{"compound": "ordered WSe0.5Te1.5", "space_group": "No. 6", "method": "r²SCAN+D3(BJ)", "lattice constant a [Å]": 6.252, "lattice constant b [Å]": 3.431, "lattice constant c [Å]": 13.97, "β of the conventional cell [°]": 90.04}
{"compound": "AlInGa4Sb6", "space_group": "Cm", "method": "GGA-PBE", "volume [Å³ per atom]": 31.1}
{"compound": "ordered In0.5Ga0.5S", "space_group": "No. 164", "system": "sheet, 2 layers", "method": "PBE+D3", "computed band gap [eV]": 1.54}
{"compound": "TaV2MoO6", "space_group": "No. 146", "method": "WC", "remark": "doubtful", "magnetic moment [μB per atom]": 0.30}
{"compound": "ordered Hg0.5Mg0.5Se", "space_group": "No. 156", "system": "Mg-site Sb (Sb_Mg), 1 in 9", "method": "GGA-PBE", "computed widest gap near the Fermi level [eV]": 0.278, "computed gap between filled and empty levels [eV]": 0.000}
{"compound": "In3AsSb2(010) surface", "space_group": "No. 44", "system": "13.5 Å film", "method": "r²SCAN", "electron affinity [eV]": 4.22}
{"compound": "PbSnSe2", "space_group": "No. 166", "method": "DFT-LDA", "remark": "doubtful: it includes the strain energy of another functional's geometry", "formation energy [eV per atom]": -0.45}
{"compound": "Cd3ZnSe4", "space_group": "P-43m", "method": "PET-OMAD-S (machine-learned potential)", "volume [Å³ per atom]": 26.6}